First-principles data

At the RPBE-D3(0) on r2SCAN+rVV10 geometries level, one H atom on free-standing monolayer h-BN with a single B vacancy whose 3 rim atoms are replaced by O (remark: r2SCAN+rVV10 missed the one such barrier measured; the atom probably desorbs more easily than it passes; partly strain, at r2SCAN+rVV10's lattice constant) shows a permeation barrier across the sheet relative to the landing site of 1.09 eV.
At the HSE06 level, B substituting for Si (B(Si)) in zinc-blende SiC (total spin moment of 1 μB in the 0 charge state and 0 μB in the -1 charge state) shows a charge-state transition level (0/-1) referenced to the VBM of 0.40 eV and a charge-state transition level (0/-1) under the CBM of 1.83 eV. When SiC (3C, F-43m) is measured, the defect level above the valence band is 0.735 eV (for B, acceptor, cubic site, photoluminescence) and the defect level above the valence band is 0.7 eV (for B, acceptor).
At the LAK + Landauer transport level, Zn at the Σ27 (115)[1-10] symmetric tilt grain boundary in fcc Cu (substituting for Cu, 3.01 solute atoms per nm²) (remark: the same calculation in r2SCAN missed its lab check on pure metals' clean boundaries; may depend on the cell's size; may not be converged; the boundary changed form in its last relaxation) shows an increase in resistance-area product over the clean boundary of 0.019 fΩ m², a RA of 0.143 fΩ m², an average probability of electron reflection of 13.9 % and a Landauer–Büttiker conductance per unit area of 0.9702 ×10¹⁵ S/m².
At the ωB97X-D3(BJ) level, the transition state of the gas-phase ligand exchange SiBr4 + Al(N(CH3)2)3 → SiBr3N(CH3)2 + Al(N(CH3)2)2Br (singlet path) shows a forming Al–Br bond length of 2.70 angstrom and a Mayer bond order (MBO) of the Al–Br bond being formed of 0.32.
According to r2SCAN ΔSCF on r2SCAN+rVV10 geometries, a surface O atom (bonded to 2 Hf, and to Si of the adsorbate; 0.2 Å below the adsorbate-free surface's top heavy atom; one of 2 alike) beside intact adsorbed Si2Cl6 on bare m-HfO₂(001) surface (surface concentration Γ = 0.95 nm⁻²) (remark: its lab check passed, but had no case like this; the surface is metastable, as it has a lower form; at best metastable, as a reacted form is lower) has an O 1s core ionization energy (relative to the vacuum level of the surface with no adsorbate, calibrated using one experimental peak) of 535.78 eV, a XPS chemical shift of O 1s from the substrate component of -0.27 eV, an O 1s initial-state shift vs. the substrate line of -0.24 eV and a core-hole screening contribution to the O 1s BE shift relative to the substrate signal of -0.03 eV.
According to HSE06 ΔSCF on r2SCAN geometries, the Ge–N complex (Ge(C)–N(C)) in C (No. 227) (charge +1, atom: N with 3 C at 1.52 Å and 1 Ge at 1.79 Å, part of the defect) (remark: such values missed their lab check; one k-point can split like atoms by about 0.3 eV) has a N 1s XPS chemical shift vs. N on the C site (q = +1) of -0.97 eV.
According to r2SCAN-D4/SMD//B3LYP-D4, the cleavage of the Si–N bond of the silicon nitride cluster model Si(NH₂)₂(OH)-NHSiH₃ by HF in aqueous solution (plus 2 explicit H2O, etchant conc. 1 M, proceeding associatively) (remark: this method missed its lab check) has a G_rel of the 4th intermediate (adduct, 25 °C, separated reactants as reference) of -68.1 kJ mol⁻¹, a G_rel of the 5th intermediate (adduct, T = 25 °C, referenced to separated reactants) of -28.2 kJ mol⁻¹, a relative Gibbs energy of transition state 6 (separated reactants = 0), H transfer, 25 °C of -30.2 kJ mol⁻¹, a Gibbs energy at 25 °C of the sixth reaction intermediate (adduct) minus that of the separated reactants of -31.8 kJ mol⁻¹, a Gibbs free energy of the Si–N-cleavage TS7 relative to the free reactants at 25 °C of -24.6 kJ mol⁻¹ and a G_rel of the product complex (25 °C, reference: infinitely separated reactants) of -81.4 kJ mol⁻¹.
According to HSE06 ΔSCF on r2SCAN+rVV10 geometries, a C atom (bonded to O and 2 C; one of 2 alike) of intact adsorbed acetylacetone (enol) on dried amorphous SiO₂ surface with strained, exposed Si and a free OH density of 1.4 nm⁻² (surface concentration Γ = 0.69 nm⁻²) (remark: not checked against measurements; one small patch, and a learned potential made the glass; the surface is metastable, as it has a lower form; at best metastable, as a reacted form is lower; less sure, as electrons probably drifted into a level that the hole pulls down) has a core-level C 1s binding-energy shift relative to C bonded to O and 2 C in gaseous Hacac, C-O 1.25 Å, C-C 1.43 to 1.50 Å of 0.99 eV.
At the optB88-vdW//rev-vdW-DF2 level, the reaction SiH3CH3* → CH3* + SiH3* on Ru/Si-terminated CsCl-type RuSi(110) precovered with 13.4 O per nm² (0.97 nm² of surface per periodic cell) (remark: the same calculation in rev-vdW-DF2 missed its lab check on clean surfaces' barriers; the layer has a lower arrangement that the search missed; the surface itself rearranges; counts from the reactant's rearranged layer; the top may be too high, as its layer is in a higher form than the reactant's; may include a further rebuilding of the surface) shows a transition-state energy relative to the gas-phase reactant of 3.50 eV.
At the LDA level, a SnS-type PbGeSSe monolayer with Ge and S on top and Pb and Se on the bottom (optimized after seeding polar displacements) (remark: not checked against measurements) shows a metal-ion effective charge averaged over its polar off-centering of 4.3 e.
According to HSE06, Zn substituting for Al (Zn(Al)) in aluminum nitride AlN (charge +1, spin 1, about Cs symmetry, nucleus: Al with 4 N at 1.87 to 1.90 Å, 1.9 Å from the atom with the most spin, mean of 2 alike) has a quadrupole coupling constant CQ(²⁷Al) of 3.92 MHz, an EFG asymmetry parameter η of 0.75, a site spin magnetisation (Voronoi-cell integration) of -0.002 electrons, a spin-up minus spin-down s occupation in the atom's PAW sphere of -0.003 electrons, a l = 1 component of the spin population in the atom's PAW sphere of -0.004 electrons and a d-orbital spin population in the atom's PAW sphere of 0.004 electrons.
According to HSE06, an O vacancy with added NH near the interface of amorphous SiO2 on amorphous InGaZnO4 (model 2) (0.5 Å into the amorphous InGaZnO4 from interface 1) (remark: one site in one model; the passivant doesn't stay bonded at the defect) has a total spin magnetization in charge state +5 of 1 Bohr magnetons and a highest Hirshfeld atomic spin density, on N, q = +5 of 0.59 Bohr magnetons.